## lanthanum chromium germanide (LaCr9Ge4) [#140]
DFT (PBE) results
volume per atom: 14.4 Å³/atom

## Ni2Pt2Co2RuMn [#123], (001) biaxial strain, ε = -3.6%
r2SCAN meta-GGA results
total magnetic moment per atom: 1.31 μB/atom

## ordered Sn0.25Si0.75 [#10]
DFT (PBEsol) results
remark: doubtful: the gap is so narrow that the bands may be crossed or inverted
calculated smallest valence-to-conduction band gap at the same k-point: 0.170 eV

## Sn2FeNbO6 [P4/mmm]
DFT (PBE) results
remark: not the ground state
ΔEf: -1.62 eV atom⁻¹

## wurtzite CdSe [P63mc]
DFT (PBE) results
remark: without LO-TO splitting
maximum zone-center phonon frequency (no LO-TO splitting): 174 1/cm

## In2PBr, 2D sheet, under an in-plane biaxial strain of -1.2%
PBE+D3(BJ) results
remark: doubtful: the k-points may have missed a band edge, or a crossing of bands
valence band maximum below the vacuum level: 5.47 eV

## AgCs2SbCl6 [#123], 33% unlike-species pairs, P4/mmm ordering
DFT (PBEsol) results
ρ_calc: 3.889 g/cm3
mean NN distance: 2.788 Å

## BaCuO2 [Cmcm]
MACE-MPA-0 (machine-learned potential) results
volume per atom: 17.0 Å³/atom

## gold bismuth sulfide (AuBiS2) [#156]
PET-OMAD-S (machine-learned potential) results
softest optical mode frequency at q = 0 (negative if unstable): 18.02 1/cm

## Ge2Bi2Te5 [#160], +2.25% biaxial strain parallel to (0001), zero out-of-plane strain
rSCAN results
conduction-band effective mass: 1.25 m0

## strontium chromium carbide (Sr2Cr5C4) [#12]
DFT (PBE) results
lattice constant a: 5.082 Å
b-axis lattice constant: 10.64 Å
cell parameter along the c axis: 5.736 Å
β (conventional cell): 115.8 degrees

## ordered GaP0.5Sb0.5 [#115], at the lattice parameters of In2PSb
DFT (PBEsol) results
bulk modulus B0: 19 GPa

## bismuth ruthenium oxide (BiRuO3) [#161]
DFT (PBEsol) results
ΔEf: -0.99 eV atom⁻¹

## tantalum niobium nitride (Ta2NbN3) [#44], +2.4% biaxial strain parallel to (001), zero out-of-plane strain
r2SCAN meta-GGA results
mean NN distance: 2.099 Å
minimum distance from Ta to its nearest neighbors: 2.038 Å
first-shell Ta bond distance (max.): 2.212 Å

## bismuth manganese iron oxide (Bi2MnFeO6) [#146]
SevenNet-l3i5 (machine-learned potential) results
volume per atom: 13.0 Å³/atom

## niobium titanium vanadium oxide (NbTiV2O8) [#6]
WC results
total magnetic moment per atom: 0.24 μB/atom